Simulation summary

[GGA-PBEsol] VNiSi [Pnma], -1.2% uniaxial strain along [001]: density of states within about 0.4 eV of the Fermi level = 0.805 states/eV per atom, energy relative to the unstrained cell = 1.269 meV/atom, uniaxial stress, positive in tension = -2.861 GPa
[r2SCAN meta-GGA] Ru5Ni2Si4 [P3m1], on the lattice of Ru5Ni2Ge4: density of states within about 0.4 eV of the Fermi level = 0.566 states/eV per atom, spin polarisation near the Fermi level = -6.69 %, largest spin moment on one atom = 1.029 μB
[r2SCAN meta-GGA] Y3P2Bi [P-3m1], lattice parameters set to Y3As2Bi values: density of states within about 0.4 eV of the Fermi level = 0.194 states/eV per atom
[GGA-PBEsol] ZrHf7C2N2 [Pmm2]: density of states within about 0.4 eV of the Fermi level = 0.513 states/eV per atom